With a mean-field microkinetic model on RPBE//rev-vdW-DF2 (worse than guessing on published processes), we obtain for thermal ALD of Ni2Si on Ni-terminated δ-Ni2Si(100) (axes b < a < c) from Ni(CH2CHCH2)Cp, then Si2Cl6, then H2 (doses: 10 Pa for 2 s then 100 Pa for 10 s then 100 Pa for 10 s, with 5 s purges) (remark: this model missed its lab check; growth from the precursor alone may be false; the precursor already loosens a ligand as it lands; the model has no sink for the precursor's carbon, so any that stays limits growth; self-limited growth, off the film's composition) a net Ni GPC at 100 °C of 1.7 atoms/nm², a net Si GPC at 100 °C of 0.00 atoms/nm², a net Ni GPC at 200 °C of 3.9 atoms/nm², a net Si GPC at 200 °C of 0.00 atoms/nm², a net Ni GPC at 300 °C of 2.6 atoms/nm² and a net Si GPC at 300 °C of 0.00 atoms/nm².
Calculations on thermal ALD of NiSi on Ni/Si-terminated NiSi(111) from Ni(CH2CHCH2)Cp, then SiHCl3, then H2 (doses: 10 Pa for 2 s then 100 Pa for 10 s then 100 Pa for 10 s, with 5 s purges) with a mean-field microkinetic model on r2SCAN+rVV10//rev-vdW-DF2 (worse than guessing on published processes) (remark: this model missed its lab check; the model has no sink for the precursor's carbon, so any that stays limits growth; some by-products' volatility is assumed; no growth of NiSi, with solid C favoured; that may be false, as this functional puts deposition too far uphill; not yet steady) yield a net Ni GPC at 100 °C of 0.00 atoms/nm², a net Si GPC at 100 °C of 0.00 atoms/nm², a net Ni GPC at 200 °C of 0.017 atoms/nm², a net Si GPC at 200 °C of 0.0086 atoms/nm², a net Ni GPC at 300 °C of 0.021 atoms/nm² and a net Si GPC at 300 °C of 0.010 atoms/nm².